Within PBE+D4, a (10-10)-oriented wurtzite boron monophosphide surface (11.0 Å film) is found to have an electron affinity of 4.5 eV.
Within PW91, rock-salt scandium monophosphide is found to have a density of states within about 0.2 eV of the Fermi level of 0.127 states/eV per atom.